Computed values

[DFT-PBEsol] Na4Cd4P2BiSb (Pm), +2.25% shear strain between [100] and [010]: strain energy Es = 0.722 meV per atom, stress in shear = 0.421 GPa
[DFT-PBEsol] Ag3GeF7 (R3m, no. 160), ε_[11-20] = -3%, uniaxial: strain energy Es = 1.489 meV per atom, uniaxial stress σ (positive in tension) = -1.389 GPa